underdense amorphous InGaZnO4 of density 5.24 g/cm³, 11 O atoms (those within 4 Å of the defect) at an O vacancy (charge +2; the missing O was bonded to 2 In and 2 Zn; nearest metals In at 2.0 Å, Zn at 2.2 Å, Zn at 2.3 Å, Ga at 3.4 Å and Ga at 3.8 Å) / DFT (r2SCAN) (remark: not checked against measurements; a learned potential made the glass; includes a lasting rearrangement of the glass; without the cell's charged background, about 0.2 eV higher per unit of positive charge) / average defect-induced change in the initial-state O 1s binding energy of the same atoms 0.23 eV